Computed values

1. (101) surface of α-cristobalite SiO₂ with 4.9 Q³ silanols/nm², band of the bend of OH bonded to Si (the lower in wavenumber of 2 such; one mode per cell) at the reacting site after the step O-H* + SiMe3(NEt2) → O-SiMe2(NEt2)* + CH4, 1.6 nm² cell: rev-vdW-DF2 (remark: such values missed their lab check in r2SCAN+rVV10; the product may have lower forms) harmonic wavenumber 1041 cm-1